Simulation summary

We ran LMBJ on orthorhombic BaPtO3 [Cmcm] and found that its hole eff. mass (directional harmonic avg.) is 2.018 m_0.

We ran r²SCAN+D3(BJ) on N [P63/mmc] (-2% biaxial strain in the (0001) plane) (remark: doubtful) and found that its hole eff. mass (directional harmonic avg.) is 3.289 m_0.

We ran PBEsol on monoclinic Na2SnSeTe [P2_1/m] (remark: doubtful) and found that its hole eff. mass (directional harmonic avg.) is 0.328 m_0.

When orthorhombic-I HfO2 ([001]–[010] shear strain: +4.5%) is calculated with AK13, the hole eff. mass (directional harmonic avg.) is 2.541 m_0.

We ran r2SCAN on cubic NaBaZnSb [F-43m] (remark: doubtful) and found that its hole eff. mass (directional harmonic avg.) is 0.659 m_0.

When monoclinic GaNbO4 [C2/m] is calculated with OFR2 (remark: doubtful), the hole eff. mass (directional harmonic avg.) is 2.319 m_0.

When tetragonal GeSn2Zn3O6 [P4mm] (at 3 GPa) is calculated with LDA, the hole eff. mass (directional harmonic avg.) is 0.905 m_0.

We ran PBEsol on rhombohedral Al7As4Sb3 [R3] (ε_[0001] = +0.8%, uniaxial) and found that its hole eff. mass (directional harmonic avg.) is 0.213 m_0, its strain energy per atom is 0.520 meV atom⁻¹ and its uniaxial tensile stress (negative in compression) is 0.859 GPa.

We ran r2SCAN on trigonal NaCaScF6 [P3] (remark: doubtful) and found that its hole eff. mass (directional harmonic avg.) is 4.659 m_0.

When calcium ferrite-type CaAl2O4 [Pnma] (at 8 GPa) is calculated with PBEsol, the hole eff. mass (directional harmonic avg.) is 1.283 m_0.

We ran r2SCAN on trigonal MgPb3Sn2Te6 [P3m1] and found that its hole eff. mass (directional harmonic avg.) is 0.109 m_0, its VRH shear modulus G is 25.16 GPa, its Young's modulus E in the Hill approximation is 63.41 GPa, its elastic stiffness coefficient c11 is 73.87 GPa and its elastic stiffness coefficient c12 is 25.40 GPa.

When hexagonal ordered Ge0.75Si0.25C [P-6m2] (ε_[11-20] = -2%, uniaxial) is calculated with rev-vdW-DF2, the hole eff. mass (directional harmonic avg.) is 0.620 m_0, the strain energy per atom is 8.087 meV atom⁻¹ and the uniaxial tensile stress (negative in compression) is -8.530 GPa.

We ran PBEsol+U on orthorhombic CaGaF5 [Immm] (remark: doubtful) and found that its hole eff. mass (directional harmonic avg.) is 6.789 m_0.

We ran r2SCAN on GeTiO3 [P4mm] and found that its hole eff. mass (directional harmonic avg.) is 0.650 m_0.

When trigonal Ge3Cl2Br4 [P-3m1] (under biaxial strain of +2.4% in the (0001) plane) is calculated with GLLB-SC, the hole eff. mass (directional harmonic avg.) is 1.411 m_0.

We ran PBEsol on monoclinic Pb3ZrTi2O9 [Pm] (ε_[001] = +0.8%, uniaxial) (remark: doubtful) and found that its hole eff. mass (directional harmonic avg.) is 0.518 m_0.